Calculated properties

MACE-MPA-0 (machine-learned potential) predicts that HfZrO4 (Pc) (+1.5% biaxial strain in the (010) plane) has a ΔE vs. the undeformed cell of 7.069 meV atom⁻¹ and a direction-averaged in-plane stress σip (positive for tension) of 6.506 GPa.